DFT results

Compound  System  Method  Remark  std. dev. of formation energy over sites, q = +1 [eV]
F_O in amorphous In-Ga-Zn-O (In:Ga:Zn = 2:1:2)  Fermi level at the conduction band minimum, against ½F2 and ½O2  HSE06 (relaxed in HSE06)  a learned potential made the glass; not checked against measurements; some sites trap no further electrons  0.37